Q: What does DFT-HSE06 give for cubic perovskite CsVF3?
A: The bulk modulus K is 69 GPa.

Q: What does PET-MAD-S 1.6 (machine-learned potential) give for LiInAs (space group P-3m1, no. 164)?
A: The bulk modulus K is 44 GPa.

Task: estimate the DFT-PBEsol result for Y2Zn4AlGa3 (space group C222).
Answer: bulk modulus K 88 GPa

Task: estimate the SevenNet-0 (machine-learned potential) result for RuNi2AgAl4 (space group P4/mmm, no. 123).
Answer: bulk modulus K 156 GPa

Q: What does Stillinger-Weber (force field) give for CdZn2S3 (space group I-4m2, no. 119)?
A: The bulk modulus K is 75 GPa.

Q: What does PET-OMAD-S (machine-learned potential) give for BaCaPtGa (space group R3m)?
A: The bulk modulus K is 30 GPa.

Task: estimate the SevenNet-l3i5+D3(BJ) (machine-learned potential) result for NaGeP (space group R3m, no. 160).
Answer: bulk modulus K 47 GPa

Task: estimate the SevenNet-l3i5 (machine-learned potential) result for YSc3In4 (space group I4/mmm, no. 139).
Answer: bulk modulus K 65 GPa

Q: What does DFT-PBEsol give for barium aluminum tantalate (Ba2AlTaO6) (space group Fm-3m, no. 225)?
A: The bulk modulus K is 176 GPa.

Task: estimate the MACE-MPA-0 (machine-learned potential) result for Sr4PbTe3Se2 (space group Cm).
Answer: bulk modulus K 37 GPa

Task: estimate the MACE-MPA-0 (machine-learned potential) result for LaSc2NO2 (space group P-3m1, no. 164).
Answer: bulk modulus K 169 GPa

Task: estimate the Stillinger-Weber (force field) result for Hg4STe3 (space group Pmm2, no. 25).
Answer: bulk modulus K 47 GPa